Simulation summary

Calculations on Hf₅Ga₂C₃ (space group R3̄m, #166) with MACE-MPA-0 (machine-learned potential) yield an average volume per atom of 16 A^3/atom.

Calculations on C4H6 (space group C2/m) (-0.75% biaxial strain in the (001) plane) with r2SCAN+D3(BJ) (remark: doubtful) yield a directional harmonic mean hole mass ⟨1/m_h*⟩⁻¹ of 1.285 m₀.

Calculations on Tl2Ga2Se3S (space group Fmm2) with LDA yield a directional harmonic mean hole mass ⟨1/m_h*⟩⁻¹ of 0.631 m₀.

With r²SCAN, we obtain for Cd₃BeS₂Te₂ (space group Pm, #6) ((001) biaxial strain, ε = +0.75%) a calculated E_g (direct) of 0.842 eV.

Calculations on MgNbCu₂ (space group Fm3̄m, #225) with AM05 yield a density of states within about 0.2 eV of the Fermi energy of 0.551 states/eV per atom and a mean Fermi speed of 4.210 10⁵ m/s.

Calculations on AuSi (space group P6₃/mmc, #194) with PBEsol yield a calculated E_g of 0.0 eV.

With PBEsol+SOC, we obtain for NiAl₂Cu₃ (space group Pmmm, #47) a density of states within about 0.2 eV of the Fermi energy of 0.295 states/eV per atom.

In experiments on La2O3 (P-3m1), the band gap is 6.0 eV (indirect, approximate). With WC, we obtain for A-La₂O₃ a calculated E_g of 3.8 eV.

Calculations on Sr3V2O8 (space group R-3m) (+0.75% uniaxial strain along [1-100]) with r²SCAN yield a mean ε_trans of -0.194 %.

Calculations on Sn2SSeTe2 (space group P2) with PBEsol yield a formation energy of -0.2 eV/atom.

Calculations on Rb₂Al₂Se₃S (space group P1, #1) (under 4 GPa) with PBEsol yield an average volume per atom of 25 A^3/atom.

With MACE-MPA-0 (machine-learned potential), we obtain for Ta₂Mo₄C₃ (space group C2/m, #12) an average volume per atom of 13 A^3/atom.

Calculations on SiNH6F (space group R3m) with HSE06+D3 yield a unit-cell parameter a of 4.542 Å, a density of 1.212 g/cm3, a mean nearest-neighbour distance of 1.301 Å and a maximum first-shell H–neighbour separation r_max of 1.468 Å.

With r²SCAN, we obtain for Cs₃PSeS₂ (space group Cc, #9) a formation energy of -1.1 eV/atom.

Calculations on SrNiCoSn₂ (space group P4/nmm, #129) ((001) biaxial strain, ε = -0.5%) with r²SCAN yield a unit-cell parameter a of 4.505 Å, a c-axis length of 10.13 Å, a density of 7.150 g/cm3, a mean nearest-neighbour distance of 2.717 Å, a minimum distance from Ni to its nearest neighbors of 2.563 Å and a maximum first-shell Ni–neighbour separation r_max of 2.563 Å.

Calculations on PbTa₅C₃Ge₃ (space group P3m1, #156) with PET-MAD-S 1.6 (machine-learned potential) yield a formation energy of 0.2 eV/atom.

With r²SCAN, we obtain for Na₂FeC₅N₆H₄O₃ (space group Pnnm, #58) ((001) biaxial strain, ε_∥ = -3%, ε_⊥ = 0) (remark: doubtful) a directional harmonic mean hole mass ⟨1/m_h*⟩⁻¹ of 5.264 m₀.

Calculations on MgCd₃Ta₂Pd₁₈ (space group I4mm, #107) with HSE12s yield a calculated E_g of 0.0 eV.

Calculations on F (space group I4̄3m, #217) with LDA yield a CBM effective mass of 1.29 m₀.

With HISS, we obtain for NbS (space group P-6m2) (+1.5% uniaxial strain along [1-100]) a calculated E_g of 0.0 eV.

With PBEsol, we obtain for LaAu₂Hg₂ (space group I4/mmm, #139) a K_0 of 91 GPa.

With r2SCAN+D3(BJ), we obtain for SeBr₃ (space group Cm, #8) (remark: doubtful) a CBM effective mass of 1.56 m₀.

With GW (G0W0@HSE06), we obtain for K₄Na₂SbBi (space group P6̄m2, #187) ([11̄00] axis strained uniaxially by -1.2%) a calculated E_g of 0.9 eV.

Calculations on VMo₃Au₂ (space group P1, #1) (keeping the Nb₃VAu₂ lattice) with PBEsol yield a mean nearest-neighbour distance of 2.622 Å and a Mo-site bond distance averaged over the first neighbor shell of 2.916 Å.

Calculations on Ba₂Al₃GaO₈ (space group P3, #143) with PBEsol+D3 yield a calculated E_g (direct) of 3.918 eV.

With PBEsol, we obtain for MnRh₂In (space group P4/mmm, #123) ((001) biaxial strain, ε_∥ = +2%, ε_⊥ = 0) a min. optical phonon freq. at Γ (imag. as negative) of 119.7 1/cm.

Calculations on InPd₄BiSb₂ (space group Cm, #8) (chemically ordered, Imm2) with PBEsol yield an average volume per atom of 20 A^3/atom.

With PBEsol, we obtain for InGa₃Al₂N₆ (space group C222, #21) ((001) biaxial strain, ε = -2%) an average volume per atom of 11 A^3/atom.

Calculations on AgAlHfSe₄ (space group I4̄, #82) with PBEsol yield a formation energy of -0.7 eV/atom.

With SCAN+rVV10, we obtain for AgCuCl₆ (space group R3̄, #148) (under 1.5 GPa) a density of states within about 0.2 eV of the Fermi energy of 0.770 states/eV per atom.

Calculations on WMoSi₃C₅ (space group R3m, #160) with PBEsol yield a formation energy of 0.2 eV/atom.

Calculations on Ta₄MoSe₁₀ (space group Cm, #8) with vdW-DF-cx yield a density of states within about 0.4 eV of the Fermi energy of 0.475 states/eV per atom.